Computed values

With DFT-LDA, we obtain for the (110) surface of TiSe (titanium selenide) (Pnma) (film 7.5 angstroms in thickness) (remark: doubtful: it includes the strain energy of another functional's geometry) a surface energy σ of 1.47 J/m^2.
With r2SCAN+D3(BJ), we obtain for S substituting for Br (site 2 of 5) in CsHf2Br9 (P2/c) (1 in 36) a net spin magnetisation per cell of 1 μ_B and a largest local spin magnetic moment μ_spin of 0.615 μ_B.